We ran sX-LDA on CuF3 [P6322] (biaxial ε_∥ = -3%, (10-10) plane) and found that its computed band-gap energy is 0.5 eV.